Simulation summary

Li2La2Ge3 in Cmcm, #63 (r2SCAN-relaxed structure, a < c < b) was studied in HSE06, where its G/A (ballistic) across (001) equals 0.111 ×10¹⁵ S/m², its G/A (ballistic) across (100) equals 0.109 ×10¹⁵ S/m², its G/A (ballistic) across (010) equals 0.0575 ×10¹⁵ S/m², its G/A (ballistic) across (110) equals 0.108 ×10¹⁵ S/m², its G/A (ballistic) across (101) equals 0.111 ×10¹⁵ S/m² and its G/A (ballistic) across (011) equals 0.106 ×10¹⁵ S/m².
an adsorbed copper cluster of 6 atoms on clean α-Al2O3(0001) (most stable isomer lying flat on the surface) was studied in r2SCAN+rVV10 (remark: the flat form isn't level), where its shortest Cu-Cu bond length in the cluster equals 2.37 Å, its shortest distance to a surface O atom equals 2.12 Å, its total Bader charge of the cluster equals -0.06 e, its net Hirshfeld spin moment of the cluster equals 0.0 μB and its E_adh (vs. isolated cluster at its as-adsorbed geometry, positive if bound) equals 5.97 eV.